Formula; Case; Functional; Result
monoclinic HfO2(-111), initially bare, with O replaced by S at 3.1 per nm²; recoil ejection of S from the surface, kick along the outward normal to the S atom, which has 2 S-Hf bonds to the surface and is outermost, 1.31 nm² cell at 0 K, one trajectory after a recoil of 7.964 eV; r2SCAN molecular dynamics; "outward z-displacement of S at time 7.99 fs 0.54 Å; outward z-displacement of S at time 17.16 fs 1.07 Å; outward z-displacement of S at time 26.46 fs 1.51 Å; outward z-displacement of S at time 40.28 fs 2.03 Å; outward z-displacement of S at time 56.77 fs 2.55 Å; outward z-displacement of S at time 74.75 fs 3.03 Å"
clean Cu(111) + 9.1 S/nm²; recoil ejection of S from the surface, kick along the outward normal to the S atom, which has 3 S-Cu bonds to the surface and is outermost, 0.66 nm² cell at 0 K, one trajectory after a recoil of 6.884 eV; r2SCAN molecular dynamics; "outward z-displacement of S at time 8.45 fs 0.53 Å; outward z-displacement of S at time 18.21 fs 1.06 Å; outward z-displacement of S at time 30.67 fs 1.58 Å; outward z-displacement of S at time 44.03 fs 2.00 Å; outward z-displacement of S at time 68.84 fs 2.56 Å; outward z-displacement of S at time 98.54 fs 3.03 Å"